Computed values

Formula & Space group & Case & Theory & Remark & Result \\
\hline
germanium-silicon bond oxidation by an aqueous etchant of H2O2 plus NH3 in the Ge(SiH3)2(OH)-SiH3 cluster used to model SiGe & - & stepwise oxidation mechanism, with 3 additional explicit waters, etchant as a preformed complex at 1 M & r2SCAN-D4/SMD//B3LYP-D4 & this method missed its lab check & free energy of the pre-reaction complex with respect to the isolated reactants at 25 °C 16.2 kJ mol⁻¹; Gibbs free energy of the first transition state (Si-O bond formation and H transfer) relative to the separated reactants at 25 °C 37.7 kJ mol⁻¹; relative Gibbs energy of the intermediate (bond unbroken, 25 °C, separated reactants = 0) 30.8 kJ mol⁻¹; Gibbs energy of the second transition state relative to the separated reactants (Ge-O forms, Ge-Si breaks and O-O breaks, 25 °C) 27.4 kJ/mol; Gibbs free energy of the product complex relative to the separated reactants at 25 °C -417.9 kJ mol⁻¹ \\
lone Ta adatom on biaxially stretched graphene (3% tensile strain) & - & - & r2SCAN+rVV10 & this method missed its lab check on barriers & ΔE_hop, easy direction 0.686 eV \\
reaction Al(N(CH3)2)3* → Al(N(CH3)2)2* + N(CH3)2* on Al-terminated θ-CuAl2(001) precovered with 2.2 Me-amd per nm² & - & 1.83 nm² cell, Me-amd: N,N'-dimethylacetamidinate & rev-vdW-DF2 & this method missed its lab check on clean surfaces' barriers; the layer has a lower arrangement that the search missed; the layer rearranges into a higher form than its reference, and a lower one may exist & ΔΔE_TS (covered − clean, each vs. gas phase) 1.11 eV \\
single interstitial Be atom in a-Ru50Ti50 & - & optimized from starting points in the largest free-volume pockets, avg. over sites & PBEsol on r2SCAN geometries & the same calculation in r2SCAN missed its lab check; a learned potential made the glass; the glass settled further at some sites; single hops understate the barrier to diffusion & lowest hopping barrier (single jump) 0.85 eV \\
Si0.5Ge0.5(100)-(2×1), with one Cl on each dimer atom & - & one impact of a neutral 15 eV Ar atom, incident along the normal, aimed at a point 0.1 Å from the middle of the widest gap between the top atoms, on a line that passes 1.85 Å from Ge 1.2 Å below the top and 0.23 Å from Ge 2.5 Å below the top, slab at 0 K, depths below the host's highest atom, negative above it & r2SCAN molecular dynamics & one trajectory, not a mean & kinetic energy of the target slab 1.3 fs into the simulation 0.00 eV; kinetic energy of the target slab 8.9 fs into the simulation 0.00 eV; kinetic energy of the target slab 16.6 fs into the simulation 0.00 eV; kinetic energy of the target slab 24.3 fs into the simulation 0.03 eV; kinetic energy of the target slab 32.2 fs into the simulation 0.12 eV; kinetic energy of the target slab 40.2 fs into the simulation 0.25 eV \\
single ruthenium adatom at the B-type step edge, with its triangular microfacet, on silver (111) & - & - & transition-state theory on RPBE with r2SCAN+rVV10's prefactor & the same calculation in r2SCAN+rVV10 missed its lab check on barriers; the adatom is metastable, as it's lower once it enters or rearranges the surface & edge-diffusion jump rate per path along the base of the step at 25 °C 410000 s⁻¹; edge-diffusion jump rate per path along the base of the step at 100 °C 9.2e+06 s⁻¹; edge-diffusion jump rate per path along the base of the step at 250 °C 3.2e+08 s⁻¹; edge-diffusion jump rate per path along the base of the step at 400 °C 2.3e+09 s⁻¹ \\
Co_3/SiO2(101) (α-cristobalite, 4.9 Si-H nm⁻²) & - & most stable structure located, not reacted with the substrate & DFT-PBEsol & the same calculation in r2SCAN+rVV10 missed its lab check; rests on an intact structure that is metastable against reacting with the surface; the flat form may be barely stable, or a saddle; the heaped form may be barely stable, or a saddle & cluster binding energy per atom vs. separated adatoms on the surface (positive = bound) 2.48 eV; E_detach (one atom to an isolated adatom) 3.98 eV; E/atom above the bulk metal 2.92 eV; per-atom atomization energy of the supported cluster, to free atoms and the bare surface 2.90 eV \\
O-deficient, La-doped monoclinic HfO2 (P21/c), 6.25% of cation sites holding La and 1.56% of O sites empty for charge neutrality & - & in-plane cell vectors of the polar phase's (111) plane scaled by +3% biaxial strain, own orientation of lowest energy, one special quasi-random Hf30La2O63 cell & DFT-PBEsol & not checked against measurements & energy relative to the polar orthorhombic Pca2_1 film -42.7 meV per formula unit \\
non-crystalline In–Ga–Zn oxide with [In]:[Ga]:[Zn] = 3:1:1 & - & O atom (bonded to 1 In, 1 Ga and 2 Zn; 2.99 Å from the defect) at an O vacancy with one H 3.6 Å away (charge -1; as H on metal; the missing O was bonded to 2 In and 1 Zn; the metals nearest to the vacant site are In at 1.6 Å, In at 2.1 Å, In at 2.2 Å, Zn at 2.6 Å and Zn at 3.1 Å) & LAK on r2SCAN geometries & such values missed their lab check; a learned potential made the glass; it may ionize in a larger cell; metals trap two of the electrons, and in HSE06 such forms are almost never as stable as charge +1 & ¹⁷O quadrupole coupling constant (C_Q) 1.52 MHz \\
Ta4N3 & #139 & point defect Pd_{Ta}, defect rock-salt structure with ordered vacancies, lowest of the crystallographically distinct sites & DFT-r2SCAN & - & Pd Bader charge -0.38 e; magnetic moment on the Pd atom 0 μB; trace of the relaxation volume tensor 2.8 Å³; shortest Pd-N interatomic distance 2.44 angstrom; shortest Pd-Ta interatomic distance 2.63 angstrom \\
trimolybdenum silicide & #223 & point defect C_{i}, lowest-energy site, C coordinated by 1 Si and 1 Mo, C referenced to diamond & DFT-r2SCAN & not checked against measurements & energy of solution ΔE_sol (ZPE not included) 3.60 eV \\
rhodium silicide & #62 & self-supporting film (orientation (001), thickness 1.91 nm), 24 atomic layers thick, Si surface and Rh subsurface layers on each side, 0.93 Å apart before relaxation & RPBE on rescaled r2SCAN geometries & not checked against measurements & excess energy with respect to bulk at 0 K 0.169 eV/atom; excess energy normalized by the nominal surface area at 0 K 1.86 J m-2 \\
bare Ge(100), with buckled dimers (p(2×2)) & - & Mg atom (in C5H5Mg; bonded to 5 C, and to 2 Ge of the surface) of the adsorbed product of the step MgCp2 → Mg(C5H5)* + C5H5*, coverage 0.78 per nm² & r2SCAN ΔSCF on r2SCAN+rVV10 geometries & its lab check passed, but had no case like this; its calibration, in a metal, may not carry over; the product may have lower forms & Mg 2p3/2 core ionization energy (relative to the vacuum level of the surface with no adsorbate, calibrated using one experimental peak) 55.06 eV \\
Ga on Mo's site in amorphous Mo2C & - & mean over sites & RPBE on r2SCAN geometries & not checked against measurements; a learned potential made the glass & substitutional energy with respect to bulk gallium and bulk molybdenum 0.47 eV \\
wurtzite GaN co-doped with Ca (16.7% of cation sites) and Zr (16.7% of cation sites) & - & (0001) film, -2% biaxial strain, one Ga32Ca8Zr8N48 SQS, single-domain & DFT (LDA) & the same calculation in r2SCAN+rVV10 missed its lab check & clamped-film piezoelectric coefficient d33,f along the film normal 3.80 pm/V \\
amorphous In-Ga oxide (In:Ga = 1:1) & - & In atom (bonded to 5 O; to 4 O without the defect; 2.58 Å from the defect) at interstitial H (charge -1; as a hydroxyl; nearest metals Ga at 2.3 Å, Ga at 2.5 Å, In at 2.6 Å, Ga at 2.6 Å and In at 2.9 Å) & LAK on r2SCAN geometries & such values missed their lab check, which had only other elements; a learned potential made the glass; metals trap two of the electrons, and in HSE06 such forms are almost never as stable as charge +1; includes a lasting rearrangement of the glass & C_Q (e²qQ/h) of ¹¹⁵In 230 MHz \\
otherwise H-covered Si(110) & - & band of the bend of GeH bonded to Ge and two Si (2 modes per cell) at the reacting site after the step SiH3CH3(g) → SiH2CH3* + H* (at two bonded surface atoms (bare Ge and bare Ge)), 1.3 nm² cell & r2SCAN+rVV10 & the product may have lower forms & harmonic wave number of the lowest-energy mode in the band 577 cm-1; ω_harm (highest mode of the band) 582 cm-1 \\
LaCl3(10-10) & - & ligand transfer Cl* + Zn(C2H5)2 → C2H5* + ZnCl(C2H5), which hands C2H5 to a top La atom (originally bonded to 8 Cl), 1.96 nm² cell & transition-state theory on r2SCAN+rVV10 & this method missed its lab check on barriers; a lower path may exist; the products lie above the transition state & log10 of the rate per empty site in s⁻¹ for gas-phase reactant at 1 Torr crossing the barrier at 150 °C -4.7; log10 of the rate per empty site in s⁻¹ for gas-phase reactant at 1 Torr crossing the barrier at 250 °C -3.6; log10 of the rate per empty site in s⁻¹ for gas-phase reactant at 1 Torr crossing the barrier at 350 °C -2.9; log10 of the unimolecular rate constant in s⁻¹ at 150 °C, adsorbed state to transition state -2.0; log10 of the unimolecular rate constant in s⁻¹ at 250 °C, adsorbed state to transition state 0.9; log10 of the unimolecular rate constant in s⁻¹ at 350 °C, adsorbed state to transition state 2.9 \\
F-43m GaSb host with tin incorporated at 3.12% of the antimony lattice positions (5.5×10²⁰ cm⁻³) & - & ordered neutral dopants, lattice constants fixed at pristine r2SCAN+rVV10 values & DFT-r2SCAN & not checked against measurements & (E_VBM − EF)_SOC − (E_VBM − EF)_noSOC for the rigid-band pristine host with the same number of holes 0.173 eV \\
H-terminated InN(0001) & - & reaction Ga(C2H5)3(g) + H* → Ga(C2H5)2* + C2H6(g) (exchange with a surface group; the molecule's C atom bonds to the surface group's H atom, and the rest of the molecule stays on the surface) at a surface In atom, H adatoms at 0.75 per surface atom, 1.30 nm² cell & r2SCAN+rVV10 & - & Bader charge of the reacting In atom at the transition state 1.15 e; Bader charge of the reacting H atom at the transition state -0.17 e; Bader charge of the reacting Ga atom at the transition state 1.13 e; Bader charge of the reacting C atom at the transition state -0.28 e \\
a regular As-As bond near the interface of Al2O3 on As-terminated In0.5Ga0.5As(001) & - & 1.2 Å into the In0.5Ga0.5As from interface 1, the upper As-terminated (001) face of In0.5Ga0.5As against Al2O3, total charge 0, reaction: among the atoms of As-As + HCl, a step that breaks As-As and As-H and forms As-As and As-H & HISS & one path at one site in one model; a more direct path may be much lower; not checked against measurements & Ea (forward) 1.88 eV; activation energy for the reverse reaction, Ea,r 2.71 eV \\
a shorted capacitor of polar (Pca21) HfO2 (111) between Ru(0001) electrodes & - & 6 cation planes thick, hcp Ru strained to fit the film, abrupt single-domain model, polarization counted from cubic fluorite, with 1/2 H added for each outermost cation at its top interface, polarized toward the top interface, at the interface that the polarization points away from & r2SCAN+rVV10 & not checked against measurements & density of atomic contacts across the interface between film-side O and electrode-side Ru 11.1 per nm²; shortest O(film)–Ru(electrode) distance 1.98 angstrom; mean separation of film O and electrode Ru atoms in contact across the interface 2.20 angstrom; density of atomic contacts across the interface between film-side Hf and electrode-side Ru 33.4 per nm²; shortest Hf(film)–Ru(electrode) distance 2.96 angstrom; mean separation of film Hf and electrode Ru atoms in contact across the interface 3.44 angstrom \\
aqueous oxidation of the Si-Si bond of SiH(NH2)2-SiH3 (a cluster model of silicon-rich nitride) by HO2⁻ & - & explicit solvation by 3 extra waters, 1 molar etchant, oxidation in more than one elementary step & DLPNO-CCSD(T)/CBS//B3LYP-D4 plus ωB97M-V/SMD solvation & this method missed its lab check & free energy of the pre-reaction complex with respect to the isolated reactants at 25 °C 18.2 kJ mol⁻¹; relative Gibbs energy of TS1 (Si-O formation, 25 °C, separated reactants taken as zero) 31.3 kJ mol⁻¹; Gibbs free energy of the intermediate (adduct) relative to the separated reactants at 25 °C 4.5 kJ mol⁻¹; ΔG(TS2) vs. separated reactants (Si–O forming, Si–Si and O–O breaking, 25 °C) 22.5 kJ mol⁻¹; Gibbs free energy of the product complex relative to the separated reactants at 25 °C -559.5 kJ mol⁻¹ \\
gaseous GeH2(OH)2 & - & name: dihydroxygermane & G0W0@ωB97X-D3(BJ)//ωB97X-D3(BJ) & not checked against measurements & binding energy of occupied level 9, counted from the highest, with levels of like energy grouped 31.0 eV \\
wurtzite aluminum nitride & - & (Mg_{Al}–Zn_{Al}) defect complex, charge 0, spin 1, about Cs symmetry, nucleus: Al with 4 N at 1.88 to 1.89 Å, 1.88 Å from the atom with the most spin, mean of 2 alike & DD-PBE0 on HSE06 geometries & the isotropic part lacks core polarization & ²⁷Al isotropic hyperfine coupling constant -12.5 MHz; b(²⁷Al) = (A∥ − A_iso)/2 0.54 MHz \\
MoO2I2* → MoOI2* + O* on Mo(110) precovered with 10.7 Si/nm² & - & in-plane cell area 1.12 nm² & r2SCAN+rVV10//rev-vdW-DF2 & the same calculation in rev-vdW-DF2 missed its lab check on clean surfaces' barriers; the surface itself rearranges; the layer rearranges into a higher form than its reference, and a lower one may exist; DFT didn't follow the whole path; a reactant or product has no intact minimum & ETS − E(gas-phase reactant) -4.03 eV; ΔΔE_TS (covered − clean, each vs. gas phase) 2.52 eV \\
monoclinic zirconia & #14 & (Ge_{Zr}–Mg_{Zr}) defect complex, charge -1, spin 1/2, about C1 symmetry, nucleus: Zr with 7 O at 2.01 to 2.33 Å, 2.16 Å from the atom with the most spin & DD-PBE0 on HSE06 geometries & this charge is never the stable one & CQ(⁹¹Zr) -39.1 MHz; Voronoi atomic spin population ρ -0.017 electrons \\
pristine RuAl (110) facet & - & C atom (bonded to 2 H and 2 C; one of 2 alike) of intact adsorbed BuSH, adsorbed at a surface density of 1.00 × 10¹⁴ per cm² & r2SCAN ΔSCF on r2SCAN+rVV10 geometries & not checked against measurements; at best metastable, as a reacted form is lower; the hole is probably overscreened in this small cell; a charge-transfer final state, so the main line may lie higher & core-level C 1s binding-energy shift (relative to C bonded to 2 H and 2 C in gaseous BuSH, the higher in binding energy of 2 such, after adding the adsorbate-free surface's work function) -0.49 eV; initial-state part of the C 1s shift (relative to C bonded to 2 H and 2 C in gaseous BuSH, the higher in binding energy of 2 such, after adding the adsorbate-free surface's work function) 1.12 eV; final-state (screening) part of the C 1s shift (relative to C bonded to 2 H and 2 C in gaseous BuSH, the higher in binding energy of 2 such, after adding the adsorbate-free surface's work function) -1.61 eV \\
single interstitial Rh atom in a-HfAl2O5 & - & charge state 0, averaged over the lowest-energy site in each cell & DFT-r2SCAN & not checked against measurements; a learned potential made the glass; the glass settled further in some cells & heat of solution relative to bulk Rh 2.62 eV; solution energy with a gas-phase Rh atom as reference -2.79 eV \\
interstitial H near the interface of Si3N4 on Si(111) & - & 0.6 Å into the amorphous Si3N4 from interface 1, bonded to 1 N at charge +1, bonded to 1 Si at charge -1 & TASK & one site in one model; the same calculation in HSE06 missed its lab check & ε(+1/-1) − E_VBM, Si 0.75 eV \\
the reaction Ru(PhEt)(chd)* → Ru(PhEt)* + chd* on Ru(0001) precovered with 0.6 PhEt per nm² & - & 1.59 nm² cell, PhEt: ethylbenzene, chd: 1,3-cyclohexadiene & RPBE//rev-vdW-DF2 & the barrier may be too high, as the path starts above the reactants' lowest state; further bonds break past the saddle & ETS − E(gas-phase reactant) 4.94 eV \\
silicon vacancy close to the Si(001)/HfO2 interface & - & 3.0 Å into the Si from interface 2, the lower (001) face of Si against HfO2, at a site bonded to 4 Si & DFT-r2SCAN & one site in one model; one charge is only metastable; a nearby site is lower; a lower state of another sort isn't counted; not converged with the cell's size; the same calculation in HSE06 missed its lab check & ε(+2/+1) − E_VBM, Si -0.28 eV \\